| Formula | Space group | System | Functional | Calculated Kane energy EP of the lowest direct interband transition [eV] |
|---|---|---|---|---|
| InAlO3 | P63/mmc | gap: HSE06, wavelength: 589, thickness: 500 | r2SCAN | 3.07 |
| Sr3Al2O6 | No. 139 | gap: HSE06, wavelength: 589, thickness: 500 | r2SCAN | 0.00 |